Calculated properties

- the gas-phase dissociative electron attachment e⁻ + SiH3(SH) → SiH3 + SH⁻: B2GP-PLYP-D3(BJ)//ωB97X-D3(BJ) (remark: not checked against measurements) thermodynamic energy threshold E_thr at 0 K 1.48 eV
- non-resonant production of the Se⁺/I⁻ ion pair by electron impact on gaseous SeI: CCSD(T)//ωB97X-D3(BJ) (remark: not checked against measurements) thermodynamic energy threshold E_thr at 0 K 8.53 eV
- the gas-phase ion-pair formation e⁻ + SnF(NH2)2 → SnF(NH2)⁺ + NH2⁻ + e⁻: CCSD(T)//ωB97X-D3(BJ) (remark: not checked against measurements) thermodynamic energy threshold E_thr at 0 K 9.50 eV
- dissociative attachment process e + AlCl2(OH) → Cl + AlCl(OH)⁻ in the gas phase: PBE0-D3(BJ)//ωB97X-D3(BJ) (remark: not checked against measurements) thermodynamic energy threshold E_thr at 0 K 3.03 eV
- gas-phase ion-pair formation e⁻ + HfCp2(OH) → HfCp2⁺ + OH⁻ + e⁻: PBE0-D3(BJ)//ωB97X-D3(BJ) (remark: not checked against measurements) thermodynamic energy threshold E_thr at 0 K 9.07 eV
- gas-phase dissociative electron attachment e⁻ + Ge(OMe)3 → Ge(OMe)2⁻ + OCH3: r²SCAN-D4//ωB97X-D3(BJ) (remark: not checked against measurements) thermodynamic energy threshold E_thr at 0 K 1.16 eV
- gas-phase dissociative electron attachment e⁻ + Sn(iPr)(NMe2) → Sn(iPr)⁻ + NMe2: PBE0-D3(BJ)//ωB97X-D3(BJ) (remark: not checked against measurements) thermodynamic energy threshold E_thr at 0 K 1.54 eV
- F⁻ formation from gaseous CHFI by electron-induced ion-pair dissociation, leaving CHI⁺: B2GP-PLYP-D3(BJ)//ωB97X-D3(BJ) (remark: not checked against measurements) thermodynamic energy threshold E_thr at 0 K 9.95 eV
- the gas-phase dissociative ionization e⁻ + Ti(NH2)2(NMe2)2 → Ti(NH2)(NMe2)2 + NH2⁺ + 2 e⁻: B2GP-PLYP-D3(BJ)//ωB97X-D3(BJ) (remark: not checked against measurements) thermodynamic energy threshold E_thr at 0 K 14.99 eV
- gas-phase dissociative electron attachment e⁻ + ZrCp(NMe2)2 → Zr(NMe2)2 + Cp⁻: r²SCAN-D4//ωB97X-D3(BJ) (remark: not checked against measurements; a ground state's spin is unsure) thermodynamic energy threshold E_thr at 0 K 2.57 eV
- gas-phase ion-pair formation e⁻ + AcOtBu → OtBu⁻ + CH3CO⁺ + e⁻, parent molecule: tert-butyl acetate: PBE0-D3(BJ)//ωB97X-D3(BJ) (remark: not checked against measurements) thermodynamic energy threshold E_thr at 0 K 9.47 eV
- gas-phase dissociative ionization e⁻ + SiH(OEt)2 → Si(OEt)2⁺ + H + 2 e⁻: CCSD(T)//ωB97X-D3(BJ) (remark: not checked against measurements) thermodynamic energy threshold E_thr at 0 K 10.08 eV
- dipolar dissociation (DD) channel e⁻ + GaH2(NH2) → [NH2]⁻ + [GaH2]⁺ + e⁻ (gas phase): PBE0-D3(BJ)//ωB97X-D3(BJ) (remark: not checked against measurements) thermodynamic energy threshold E_thr at 0 K 10.36 eV
- non-resonant production of the O⁺/Cl⁻ ion pair by electron impact on gaseous ClO: r²SCAN-D4//ωB97X-D3(BJ) (remark: not checked against measurements) thermodynamic energy threshold E_thr at 0 K 13.07 eV
- gas-phase dissociative ionization e⁻ + ZnH(NMe2) → Zn(NMe2)⁺ + H + 2 e⁻: r²SCAN-D4//ωB97X-D3(BJ) (remark: not checked against measurements) thermodynamic energy threshold E_thr at 0 K 10.56 eV
- gas-phase dissociative ionization e⁻ + MoCpH(CO)3 → MoH(CO)3⁺ + Cp + 2 e⁻: PBE0-D3(BJ)//ωB97X-D3(BJ) (remark: not checked against measurements) thermodynamic energy threshold E_thr at 0 K 12.17 eV
- gas-phase dissociative ionization e⁻ + Si(OH)(OEt)2 → Si(OEt)2 + OH⁺ + 2 e⁻: ωB97M-V//ωB97X-D3(BJ) (remark: not checked against measurements) thermodynamic energy threshold E_thr at 0 K 16.17 eV
- gas-phase DEA channel WO2(NH2)2 + e⁻ → WO2(NH2)⁻ + NH2: PBE0-D3(BJ)//ωB97X-D3(BJ) (remark: not checked against measurements) thermodynamic energy threshold E_thr at 0 K 2.56 eV
- gas-phase dissociative attachment (e + TiCl3(OH) → OH⁻ + TiCl3): r²SCAN-D4//ωB97X-D3(BJ) (remark: not checked against measurements) thermodynamic energy threshold E_thr at 0 K 2.96 eV
- the gas-phase ion-pair formation e⁻ + BFCl2 → BCl2⁺ + F⁻ + e⁻: CCSD(T)//ωB97X-D3(BJ) (remark: not checked against measurements) thermodynamic energy threshold E_thr at 0 K 11.09 eV
- the gas-phase ion-pair formation e⁻ + SnH(SiH3) → Sn(SiH3)⁺ + H⁻ + e⁻: B2GP-PLYP-D3(BJ)//ωB97X-D3(BJ) (remark: not checked against measurements) thermodynamic energy threshold E_thr at 0 K 9.05 eV
- gas-phase dissociative electron attachment e⁻ + Se(NH2)(NEtMe) → Se(NEtMe)⁻ + NH2: PBE0-D3(BJ)//ωB97X-D3(BJ) (remark: not checked against measurements) thermodynamic energy threshold E_thr at 0 K 0.78 eV
- gas-phase dissociative electron attachment e⁻ + 1-C6H12 → CH2CHCH2CH2⁻ + C2H5, parent molecule: 1-hexene: B2GP-PLYP-D3(BJ)//ωB97X-D3(BJ) (remark: not checked against measurements) thermodynamic energy threshold E_thr at 0 K 3.58 eV
- gas-phase CO⁺ formation via e⁻ + TaCl5(CO) → TaCl5 + CO⁺ + 2e⁻: r²SCAN-D4//ωB97X-D3(BJ) (remark: not checked against measurements) thermodynamic energy threshold E_thr at 0 K 14.29 eV
- dissociative electron ionisation of an isolated GeH3(CF3) molecule into GeH2(CF3)⁺, atomic hydrogen and 2 outgoing electrons: B2GP-PLYP-D3(BJ)//ωB97X-D3(BJ) (remark: not checked against measurements) thermodynamic energy threshold E_thr at 0 K 11.93 eV
- fragmentation of a free BI molecule into atomic boron and the I⁻ anion upon electron capture: B2GP-PLYP-D3(BJ)//ωB97X-D3(BJ) (remark: not checked against measurements) thermodynamic energy threshold E_thr at 0 K 0.40 eV
- gas-phase dissociative electron attachment e⁻ + Si(O)MeF → Si(O)Me⁻ + F: CCSD(T)//ωB97X-D3(BJ) (remark: not checked against measurements) thermodynamic energy threshold E_thr at 0 K 4.50 eV
- gas-phase dissociative electron attachment e⁻ + AlH(vinyl) → Al(vinyl)⁻ + H: CCSD(T)//ωB97X-D3(BJ) (remark: not checked against measurements) thermodynamic energy threshold E_thr at 0 K 1.79 eV
- dissociative attachment process e + SnBrI2 → Br + SnI2⁻ in the gas phase: PBE0-D3(BJ)//ωB97X-D3(BJ) (remark: not checked against measurements) thermodynamic energy threshold E_thr at 0 K -0.21 eV
- gas-phase dissociative electron attachment e⁻ + SiMe2(NCO) → SiMe2 + NCO⁻: CCSD(T)//ωB97X-D3(BJ) (remark: not checked against measurements) thermodynamic energy threshold E_thr at 0 K 0.47 eV
- gas-phase dissociative electron attachment e⁻ + Ni(allyl)2 → Ni(allyl) + allyl⁻: PBE0-D3(BJ)//ωB97X-D3(BJ) (remark: not checked against measurements) thermodynamic energy threshold E_thr at 0 K 2.87 eV
- gas-phase dissociative ionization e⁻ + Si(vinyl)4 → Si(vinyl)3 + C2H3⁺ + 2 e⁻: r²SCAN-D4//ωB97X-D3(BJ) (remark: not checked against measurements) thermodynamic energy threshold E_thr at 0 K 12.38 eV